1. GaSbO4 (space group P21212): a calculation of effective masses (r²SCAN on HSE06's structure, without spin-orbit coupling) mean hole effective mass mh* 7.02 mₑ, electron effective mass for density of states calculations 0.25 mₑ, m*e along the lightest axis 0.24 mₑ, largest principal value of the conduction-band effective mass tensor 0.26 mₑ, energy separation to the next conduction band at the CBM 4.36 eV, hole DOS mass 9.90 mₑ